| Crystal | System | Theory | Remark | Result |
|---|---|---|---|---|
| gas-phase dissociation IrCp(CO)(CNMe) → Ir(CO)(CNMe) + Cp | CNMe: methyl isocyanide | PBE0-D3(BJ)//ωB97X-D3(BJ) | not checked against measurements | bond dissociation energy (BDE) at 0 K 3.85 eV |
| layered hexagonal (held flat) Ga0.75Sc0.25N with Gd on 2.08% of the cation sites | stress-free, one quasi-random Ga35Sc12GdN48 cell | PBEsol | not checked against measurements | total energy relative to the wurtzite structure 240.1 meV per formula unit |
| amorphous SiO2 surface bearing 4.1 OH groups per nm² | reaction O-H* + MoO2Cl2 → O-MoO2Cl* + HCl at a full inhibitor layer of butylphosphonic acid (bound by BuPO3H2 + OH* → PC4H10O3* + H2O; 3.4 per nm²), less one molecule per cell,, simulation cell cross-section 1.45 nm² | r²SCAN+rVV10 | not checked against measurements; an unconfirmed saddle; one patch of a glass that a learned potential made; the slab has a lower form | energy of the transition state with respect to the separated reactants -0.19 eV; activation barrier relative to the adsorbed state 1.05 eV |
| the gas-phase reaction Ga(OEt) → Ga(OH) + C2H4 | - | CCSD(T)//PBE0-D3(BJ) | not checked against measurements | enthalpy change of the reaction at 298 K 46.7 kJ/mol |